Calculated properties

When Ge(SiH$_3$)(OH)F–SiH$_3$ + H2O (aqueous Ge–Si cleavage, SiGe cluster model) (associative route in pure H₂O, 3 explicit waters in addition to the reactants) is calculated with ωB97M-V/SMD//B3LYP-D4 (remark: this method missed its lab check; ωB97M-V's barriers for Ge and SiGe are far above those from measured etch rates), the Gibbs free energy of activation ΔG‡ at 25 °C for the greatest climb from the reactants or any previously reached minimum is 158.3 kJ mol⁻¹ and the log10 of the per-bond transition state theory rate in s⁻¹ at 25 °C in pure H2O is -14.9.
We ran LC-ωPBE-D3(BJ)/SMD//B3LYP-D4 on NH$_3$-assisted hydrolysis of the Si–N bond in the silicon nitride cluster model Si(NH$_2$)(OH)$_2$-NHSiH$_3$ in aqueous solution (associative attack at 1 molar etchant, with 3 more water molecules included explicitly) (remark: this method missed its lab check; ωB97M-V's Si-N barriers are far below those from measured etch rates) and found that its Gibbs free energy of activation ΔG‡ at 25 °C for the greatest climb from the reactants or any previously reached minimum is 48.3 kJ mol⁻¹ and its decadic logarithm of the Eyring–Polanyi rate per bond in s⁻¹ at 25 °C with etchant at 1 mol dm⁻³ is 4.3.
We ran ωB97M-V/SMD//B3LYP-D4 on aqueous-phase scission of the tungsten–oxygen bond in WO$_2$(OH)-OWO$_2$OH (a molecular model for WO$_3$) by the HF$_2$⁻ ion (pathway other than the lowest located, new ligand first coordinates at the metal center, 3 additional waters treated explicitly, 1 molar etchant) (remark: this method missed its lab check; the metal has fewer neighbors than in many solids, so may react far more easily than its film; the metal may hold too few waters; ωB97M-V's barriers on metals are below measured ones; forms with a further bridge, which can be much lower, were left out) and found that its Gibbs free energy of activation ΔG‡ at 25 °C for the greatest climb from the reactants or any previously reached minimum is 54.1 kJ mol⁻¹.
When the cleavage of the Si–O bond by H$_3$PO$_4$ in water for the Si(OH)$_2$F-OSi(OH)$_3$ cluster model of SiO$_2$ (no added explicit water, 1 mol L⁻¹ etchant, alternative associative mechanism to the lowest-lying path found) is calculated with ωB97M-V/SMD//B3LYP-D4 (remark: this method missed its lab check), the Gibbs free energy of activation ΔG‡ at 25 °C for the greatest climb from the reactants or any previously reached minimum is 67.1 kJ mol⁻¹.
We ran LC-ωPBE-D3(BJ)/SMD//B3LYP-D4 on the aqueous cleavage of the Si-Si bond of SiF-Si at a corner of a ten-atom cage cut from silicon and capped with H, as on a (111) face (a cluster model of silicon) by F⁻ with NH4⁺ (associative reaction path, 1 M etchant as a preformed complex, 3 added explicit waters) (remark: this method missed its lab check; B3LYP-D4 and ωB97M-V disagree, so the saddle may be misplaced) and found that its Gibbs free energy of activation ΔG‡ at 25 °C for the greatest climb from the reactants or any previously reached minimum is 106.3 kJ mol⁻¹ and its common logarithm of the transition-state theory (TST) rate per bond per second with 1 molar pre-associated etchant at 25 °C is -5.8.
When the aqueous cleavage of the Si-Si bond of SiH2F-SiH3 (a cluster model of silicon) by HF2⁻ with NH4⁺ (3 further explicit waters, etchant at 1 mol/L, its parts already together, an alternative to the lowest path found, associative path) is calculated with DLPNO-CCSD(T)/CBS//B3LYP-D4 plus ωB97M-V/SMD solvation (remark: this method missed its lab check), the Gibbs free energy of activation ΔG‡ at 25 °C for the greatest climb from the reactants or any previously reached minimum is 84.4 kJ mol⁻¹.
We ran ωB97M-V/C-PCM//B3LYP-D4 on the aqueous cleavage of the Si-O bond of Si(CH$_2$NH$_2$)(OH)$_2$-OSiH$_3$ (a cluster model of a low-k film or a silane's monolayer) by water (associative route in pure H₂O, 3 explicit waters in addition to the reactants) (remark: this method missed its lab check) and found that its Gibbs free energy of activation ΔG‡ at 25 °C for the greatest climb from the reactants or any previously reached minimum is 52.0 kJ mol⁻¹ and its log10 of the per-bond transition state theory rate in s⁻¹ at 25 °C in pure H2O is 3.7.
When the aqueous cleavage of the Si-N bond of Si(NH2)2(OH)-NHSiH3 (a cluster model of silicon nitride) by HF2⁻ (1 further explicit water, etchant at 1 mol/L, associative path) is calculated with ωB97M-V/SMD//B3LYP-D4 (remark: this method missed its lab check; probably overstates the barrier, as another protonated group would leave first; with so few waters the barrier may be far off; ωB97M-V's Si-N barriers are far below those from measured etch rates), the Gibbs free energy of activation ΔG‡ at 25 °C for the greatest climb from the reactants or any previously reached minimum is 69.6 kJ mol⁻¹, the decadic logarithm of the Eyring–Polanyi rate per bond in s⁻¹ at 25 °C with etchant at 1 mol dm⁻³ is 0.6 and the per-bond log_10(k$_{TST}$/L mol⁻¹ s⁻¹) at 25 °C in the dilute limit is 3.4.
When H$_3$O⁺-assisted cleavage of the Si–O bond by H$_3$PO$_4$ in water for the Si(OH)$_3$-OSiH$_3$ cluster model of SiO$_2$ (associative alternative to the most favorable pathway found, 1 M etchant as a preformed complex, 3 added explicit waters) is calculated with ωB97M-V/C-PCM//B3LYP-D4 (remark: this method missed its lab check), the Gibbs free energy of activation ΔG‡ at 25 °C for the greatest climb from the reactants or any previously reached minimum is 87.3 kJ mol⁻¹.
When the aqueous cleavage of the Hf-O bond of HfF3-OHf(OH)3 (a cluster model of HfO2) by F⁻ (3 further explicit waters, etchant at 1 mol/L, a path on which the metal first binds the new group) is calculated with PBE0-D3(BJ)/SMD//B3LYP-D4 (remark: this method missed its lab check; the metal has fewer neighbors than in many solids, so may react far more easily than its film; the metal may hold too few waters; ωB97M-V's barriers on metals are below measured ones; forms with a further bridge, which can be much lower, were left out), the Gibbs free energy of activation ΔG‡ at 25 °C for the greatest climb from the reactants or any previously reached minimum is 65.8 kJ mol⁻¹ and the decadic logarithm of the Eyring–Polanyi rate per bond in s⁻¹ at 25 °C with etchant at 1 mol dm⁻³ is 1.3.
When the scission of the Si–O bond of Si(CH$_2$CH$_2$CF$_3$)(OH)$_2$-OSiH$_3$, a cluster model of a low-κ film or a silane monolayer, by HF together with H$_3$O⁺ in water (associative reaction path, 1 M etchant as a preformed complex, 3 added explicit waters) is calculated with ωB97M-V/SMD//B3LYP-D4 (remark: this method missed its lab check), the Gibbs free energy of activation ΔG‡ at 25 °C for the greatest climb from the reactants or any previously reached minimum is 70.4 kJ mol⁻¹ and the common logarithm of the transition-state theory (TST) rate per bond per second with 1 molar pre-associated etchant at 25 °C is 0.5.
We ran LC-ωPBE-D3(BJ)/SMD//B3LYP-D4 on the reaction of water with Si(SiH$_3$)$_3$-Br (a cluster model for silicon previously etched with a halogen) that breaks the Si-Br bond in aqueous solution (4 additional explicit water molecules, pure water, direct pathway without an adduct, not the lowest path found) (remark: this method missed its lab check; rough, as a constrained structure stands in for a saddle) and found that its Gibbs free energy of activation ΔG‡ at 25 °C for the greatest climb from the reactants or any previously reached minimum is 37.3 kJ mol⁻¹.
When the aqueous cleavage of the Si-O bond of Si(OH)3-OH by water (4 further explicit waters, in pure water, associative path) is calculated with LC-ωPBE-D3(BJ)/SMD//B3LYP-D4 (remark: this method missed its lab check), the Gibbs free energy of activation ΔG‡ at 25 °C for the greatest climb from the reactants or any previously reached minimum is 86.6 kJ mol⁻¹ and the log10 of the per-bond transition state theory rate in s⁻¹ at 25 °C in pure H2O is -2.4.
We ran ωB97M-V/SMD//B3LYP-D4 on the aqueous cleavage of the Si-H bond of Si-H on the dimer of a nine-atom cage cut from Si(100) and capped with H (a cluster model of silicon) by OH⁻ with N(CH3)4⁺ (associative reaction path, 1 M etchant as a preformed complex, 3 added explicit waters) (remark: this method missed its lab check) and found that its Gibbs free energy of activation ΔG‡ at 25 °C for the greatest climb from the reactants or any previously reached minimum is 65.8 kJ mol⁻¹ and its common logarithm of the transition-state theory (TST) rate per bond per second with 1 molar pre-associated etchant at 25 °C is 1.3.
When the oxidation of the Si-Si bond in the SiH$_3$-SiH$_3$ cluster (a model for silicon) by H$_2$O$_2$ in aqueous medium (concerted oxidation pathway, an alternative to the lowest one located, 6 additional explicit waters, etchant concentration 1 mol/L) is calculated with ωB97M-V/SMD//B3LYP-D4 (remark: this method missed its lab check), the Gibbs free energy of activation ΔG‡ at 25 °C for the greatest climb from the reactants or any previously reached minimum is 132.1 kJ mol⁻¹.
When aqueous cleavage of the Ge-O bond in Ge(GeH$_3$)(OH)$_2$-OGeH$_3$ (cluster model of germanium's native oxide) by HCl (associative reaction path, 1 M etchant as a preformed complex, 3 added explicit waters) is calculated with r2SCAN-D4/SMD//B3LYP-D4 (remark: this method missed its lab check), the Gibbs free energy of activation ΔG‡ at 25 °C for the greatest climb from the reactants or any previously reached minimum is 24.5 kJ mol⁻¹ and the common logarithm of the transition-state theory (TST) rate per bond per second with 1 molar pre-associated etchant at 25 °C is 8.5.
When the aqueous cleavage of the Si-O bond of Si(OSiH3)3-OH (a cluster model of SiO2) by water (helped by NH3) (3 further explicit waters, etchant at 1 mol/L, associative path) is calculated with ωB97M-V/SMD//B3LYP-D4 (remark: this method missed its lab check), the Gibbs free energy of activation ΔG‡ at 25 °C for the greatest climb from the reactants or any previously reached minimum is 58.3 kJ mol⁻¹, the decadic logarithm of the Eyring–Polanyi rate per bond in s⁻¹ at 25 °C with etchant at 1 mol dm⁻³ is 2.6 and the per-bond log_10(k$_{TST}$/L mol⁻¹ s⁻¹) at 25 °C in the dilute limit is 2.6.
We ran r2SCAN-D4/SMD//B3LYP-D4 on the aqueous cleavage of the Si-N bond of SiCl(OH)2-NHSiH3 (a cluster model of nitride with leftover Cl) by water (helped by NH3) (associative attack at 1 molar etchant, with 3 more water molecules included explicitly) (remark: this method missed its lab check; ωB97M-V's Si-N barriers are far below those from measured etch rates) and found that its Gibbs free energy of activation ΔG‡ at 25 °C for the greatest climb from the reactants or any previously reached minimum is 45.8 kJ mol⁻¹ and its decadic logarithm of the Eyring–Polanyi rate per bond in s⁻¹ at 25 °C with etchant at 1 mol dm⁻³ is 4.8.
We ran ωB97M-V/C-PCM//B3LYP-D4 on the aqueous cleavage of the Si-Si bond of SiH(SiH3)2-SiH3 (a cluster model of silicon) by F⁻ (3 further explicit waters, etchant at 1 mol/L, associative path) (remark: this method missed its lab check) and found that its Gibbs free energy of activation ΔG‡ at 25 °C for the greatest climb from the reactants or any previously reached minimum is 103.0 kJ mol⁻¹ and its decadic logarithm of the Eyring–Polanyi rate per bond in s⁻¹ at 25 °C with etchant at 1 mol dm⁻³ is -5.2.
When Hf–N bond cleavage in HfF$_3$-NH$_2$ (a cluster model of an oxidized hafnium nitride surface) by H$_3$PO$_4$ in aqueous solution (3 additional explicit H₂O, etchant at 1 mol L⁻¹, path starting with binding of the new group at the metal center) is calculated with ωB97M-V/C-PCM//B3LYP-D4 (remark: this method missed its lab check; the metal has fewer neighbors than in many solids, so may react far more easily than its film; the metal may hold too few waters; ωB97M-V's barriers on metals are below measured ones), the Gibbs free energy of activation ΔG‡ at 25 °C for the greatest climb from the reactants or any previously reached minimum is 48.5 kJ mol⁻¹ and the decadic logarithm of the Eyring–Polanyi rate per bond in s⁻¹ at 25 °C with etchant at 1 mol dm⁻³ is 4.3.
We ran ωB97M-V/SMD//B3LYP-D4 on Si–N bond cleavage by aqueous OH⁻ in the silicon nitride cluster model SiF$_3$-N(SiH$_3$)$_2$ (no additional explicit H2O molecules, 1 mol/L etchant, associative route) (remark: this method missed its lab check; with so few waters the barrier may be far off; ωB97M-V's Si-N barriers are far below those from measured etch rates) and found that its Gibbs free energy of activation ΔG‡ at 25 °C for the greatest climb from the reactants or any previously reached minimum is 100.1 kJ mol⁻¹ and its decadic logarithm of the Eyring–Polanyi rate per bond in s⁻¹ at 25 °C with etchant at 1 mol dm⁻³ is -4.7.
When the aqueous cleavage of the Si-N bond of the silicon-rich nitride cluster model Si(SiH$_3$)$_2$(NH$_2$)-NHSiH$_3$ by HF (associative attack at 1 molar etchant, with 3 more water molecules included explicitly) is calculated with LC-ωPBE-D3(BJ)/SMD//B3LYP-D4 (remark: this method missed its lab check; probably overstates the barrier, as another protonated group would leave first; a lower path may exist; ωB97M-V's Si-N barriers are far below those from measured etch rates), the Gibbs free energy of activation ΔG‡ at 25 °C for the greatest climb from the reactants or any previously reached minimum is 64.8 kJ mol⁻¹ and the decadic logarithm of the Eyring–Polanyi rate per bond in s⁻¹ at 25 °C with etchant at 1 mol dm⁻³ is 1.4.
We ran ωB97M-V/SMD//B3LYP-D4 on the aqueous-phase hydrolysis of the Si-Ge linkage by H$_3$O⁺ in the Si(OH)$_3$-GeH$_3$ cluster representing SiGe (associative attack at 1 molar etchant, with 3 more water molecules included explicitly) (remark: this method missed its lab check; probably too high, as the hydronium must stay beside the bond; ωB97M-V's barriers for Ge and SiGe are far above those from measured etch rates) and found that its Gibbs free energy of activation ΔG‡ at 25 °C for the greatest climb from the reactants or any previously reached minimum is 124.5 kJ mol⁻¹, its decadic logarithm of the Eyring–Polanyi rate per bond in s⁻¹ at 25 °C with etchant at 1 mol dm⁻³ is -9.0 and its per-bond log_10(k$_{TST}$/L mol⁻¹ s⁻¹) at 25 °C in the dilute limit is -9.0.
We ran ωB97M-V/C-PCM//B3LYP-D4 on the cleavage of the Ga–As bond by HF in water for the Ga(OH)$_2$(H$_2$O)-AsH$_2$ cluster model of GaAs (6 additional explicit H₂O, etchant at 1 mol L⁻¹, path starting with binding of the new group at the metal center) (remark: this method missed its lab check; the metal has fewer neighbors than in many solids, so may react far more easily than its film; the metal may hold too few waters; ωB97M-V's barriers on metals are below measured ones) and found that its Gibbs free energy of activation ΔG‡ at 25 °C for the greatest climb from the reactants or any previously reached minimum is 92.9 kJ mol⁻¹ and its decadic logarithm of the Eyring–Polanyi rate per bond in s⁻¹ at 25 °C with etchant at 1 mol dm⁻³ is -3.5.